Simulation summary

compound; symmetry; case; theory; remark; result
Ca6MgO7; R-3; Cu in an interstitial position (Cu_i); r²SCAN, against HSE06's band edges; -; "defect's donor level, below the conduction-band bottom 0.82 eV; defect's acceptor level, above the valence-band top 4.99 eV; defect's deepest level, from the nearer band edge 1.18 eV"
ZrTe2O8; C2/c; interstitial K; r²SCAN, against HSE06's band edges; -; "defect's donor level, below the conduction-band bottom 0.47 eV; defect's deepest level, from the nearer band edge 0.47 eV"
Zn3N2; Ia-3; interstitial H; a hydrogen-like model (on r²SCAN's band mass); a hydrogen-like estimate; "defect's donor level, below the conduction-band bottom 0.00 eV; defect's deepest level, from the nearer band edge 0.00 eV"
Cd2ISb; I-42d; H in an interstitial position (H_i); r²SCAN+rVV10, against HSE06's band edges; -; "defect's donor level, below the conduction-band bottom 0.43 eV; defect's acceptor level, above the valence-band top 1.02 eV; defect's deepest level, from the nearer band edge 0.43 eV; formation energy of interstitial H⁺ at the valence-band top 0.63 eV"
O12Si5Ti; C2; H in an interstitial position (H_i); r²SCAN, against HSE06's band edges; -; "defect's donor level, below the conduction-band bottom 1.95 eV; defect's acceptor level, above the valence-band top 4.98 eV; defect's deepest level, from the nearer band edge 1.95 eV; formation energy of interstitial H⁺ at the valence-band top, from H2 gas -2.17 eV"
O7SrTi3; P2_1/m; H in an interstitial position (H_i); r²SCAN, against HSE06's band edges; -; "defect's donor level, below the conduction-band bottom 0.17 eV; defect's acceptor level, above the valence-band top 3.95 eV; defect's deepest level, from the nearer band edge 0.17 eV; formation energy of interstitial H⁺ at the valence-band top, from H2 gas -2.24 eV"
Al2Hg3Li2Mg2S9; Cm; substitutional P impurity at the S site (P_S); r²SCAN+rVV10, against HSE06's band edges; -; "defect's donor level, below the conduction-band bottom 2.08 eV; defect's acceptor level, above the valence-band top 0.88 eV; defect's deepest level, from the nearer band edge 0.88 eV; peak energy of the acceptor's emission 1.52 eV; defect's classical barrier to capture 1.49 eV"
monoclinic Bi4O12Ti3; -; F in an interstitial position (F_i); r²SCAN, against HSE06's band edges; -; "defect's donor level, below the conduction-band bottom 2.58 eV; defect's deepest level, from the nearer band edge 1.25 eV; defect's acceptor level, above the valence-band top 1.25 eV"
IrBiSb; P21/c; interstitial H; a hydrogen-like model (on r²SCAN's band mass); a hydrogen-like estimate; "defect's donor level, below the conduction-band bottom 0.00 eV; defect's deepest level, from the nearer band edge 0.00 eV"
SeTeW; Pnma; H in an interstitial position (H_i); r²SCAN+rVV10, against HSE06's band edges; -; "defect's donor level, below the conduction-band bottom 0.26 eV; defect's acceptor level, above the valence-band top 1.38 eV; defect's deepest level, from the nearer band edge 0.26 eV; formation energy of interstitial H⁺ at the valence-band top 0.59 eV"
O4TiZn2; R-3; H in an interstitial position (H_i); r²SCAN, against HSE06's band edges; -; "defect's donor level, below the conduction-band bottom 1.20 eV; defect's deepest level, from the nearer band edge 1.20 eV; formation energy of interstitial H⁺ at the valence-band top, from H2 gas -2.17 eV"
AgW2Se2S2I; Pc; interstitial H; r²SCAN+rVV10, against HSE06's band edges; -; "defect's donor level, below the conduction-band bottom 0.28 eV; defect's acceptor level, above the valence-band top 0.94 eV; defect's deepest level, from the nearer band edge 0.28 eV; formation energy of interstitial H⁺ at the valence-band top 0.69 eV"
K3OSb; Cm; H in an interstitial position (H_i); r²SCAN+rVV10, against HSE06's band edges; -; "defect's donor level, below the conduction-band bottom 1.00 eV; defect's acceptor level, above the valence-band top 0.66 eV; defect's deepest level, from the nearer band edge 0.66 eV; formation energy of interstitial H⁺ at the valence-band top 0.37 eV"
O7Ta2Zr; C2/c; H in an interstitial position (H_i); r²SCAN, against HSE06's band edges; -; "defect's donor level, below the conduction-band bottom 0.51 eV; defect's acceptor level, above the valence-band top 4.34 eV; defect's deepest level, from the nearer band edge 0.51 eV; formation energy of interstitial H⁺ at the valence-band top, from H2 gas -2.49 eV"
I4Nb2SeTe3; P1; H in an interstitial position (H_i); r²SCAN+rVV10, against HSE06's band edges; -; "defect's donor level, below the conduction-band bottom 0.76 eV; defect's acceptor level, above the valence-band top 0.65 eV; defect's deepest level, from the nearer band edge 0.65 eV"
CuGaGeP4Si; I-4; H in an interstitial position (H_i); r²SCAN+rVV10, against HSE06's band edges; -; "defect's donor level, below the conduction-band bottom 0.61 eV; defect's acceptor level, above the valence-band top 0.89 eV; defect's deepest level, from the nearer band edge 0.61 eV; formation energy of interstitial H⁺ at the valence-band top 1.13 eV"
Al3O6Sc; R3; Cl in an interstitial position (Cl_i); r²SCAN, against HSE06's band edges; -; "defect's donor level, below the conduction-band bottom 4.09 eV; defect's acceptor level, above the valence-band top 3.05 eV; defect's deepest level, from the nearer band edge 3.05 eV"
O7Si4; C2/c; Na in an interstitial position (Na_i); r²SCAN, against HSE06's band edges; -; "defect's donor level, below the conduction-band bottom 1.52 eV; defect's deepest level, from the nearer band edge 1.52 eV"
MgO4Sc2; Fd-3m; H in an interstitial position (H_i); r²SCAN, against HSE06's band edges; -; "defect's donor level, below the conduction-band bottom 1.31 eV; defect's acceptor level, above the valence-band top 4.42 eV; defect's deepest level, from the nearer band edge 1.31 eV; formation energy of interstitial H⁺ at the valence-band top, from H2 gas -1.74 eV"
Ge4O9Sr; P321; substitutional Cr impurity at the Ge site (Cr_Ge); r²SCAN, against HSE06's band edges; -; "defect's donor level, below the conduction-band bottom 3.00 eV; defect's deepest level, from the nearer band edge 2.21 eV; defect's acceptor level, above the valence-band top 3.87 eV"
Al2InSb3; P3m1; H in an interstitial position (H_i); r²SCAN+rVV10, against HSE06's band edges; -; "defect's donor level, below the conduction-band bottom 1.16 eV; defect's acceptor level, above the valence-band top 0.26 eV; defect's deepest level, from the nearer band edge 0.26 eV; formation energy of interstitial H⁺ at the valence-band top 1.56 eV"
chalcopyrite BCuTe2; -; H in an interstitial position (H_i); r²SCAN, against HSE06's band edges; -; "defect's donor level, below the conduction-band bottom 1.80 eV; formation energy of interstitial H⁺ at the valence-band top 1.78 eV"
MgO6Ra2W; Fm-3m; Ni in an interstitial position (Ni_i); r²SCAN, against HSE06's band edges; -; "defect's donor level, below the conduction-band bottom 0.51 eV; defect's deepest level, from the nearer band edge 1.51 eV"
half-Heusler GeIrTa; -; H in an interstitial position (H_i); r²SCAN, against HSE06's band edges; -; "defect's donor level, below the conduction-band bottom 0.12 eV; defect's acceptor level, above the valence-band top 1.49 eV; defect's deepest level, from the nearer band edge 0.12 eV; formation energy of interstitial H⁺ at the valence-band top 0.76 eV"